Ca3(BO3)2 (R-3c) by PBE0 -> theoretical smallest valence-to-conduction band separation at the same k-point 7.41 eV, ρ 3.09 g/cm³, decomposition energy (negative if stable) -43 meV atom⁻¹; vs experimental value: density 3.1 g/cm³